Calculated properties

r2SCAN+rVV10 run on hydroxylated m-ZrO2(-111) at a bridging OH coverage of 4.5 nm⁻², surface Zr atom (bonded to 6 O, and to O of the adsorbate; 1.6 Å below the adsorbate-free surface's top heavy atom) beside intact adsorbed W(CO)6, coverage 0.75 per nm² finished: shortest Zr-O bond distance = 1.99 angstrom, longest Zr–O bond = 2.32 angstrom, d(Zr–O_ads) = 2.61 angstrom
r2SCAN+rVV10 run on α-cristobalite SiO2(101) with 4.9 single silanols per nm², Zr atom (bonded to 4 O, and to O of the surface) of intact adsorbed Zr(OiPr)4, coverage 0.61 per nm² (remark: at best metastable, as a reacted form is lower) finished: shortest Zr-O bond distance = 1.93 angstrom, longest Zr–O bond = 2.02 angstrom, interatomic distance of the Zr-O bond (adsorbate to substrate) = 2.42 angstrom, height along the surface normal, measured from the adsorbate-free slab's topmost heavy atom = 2.2 angstrom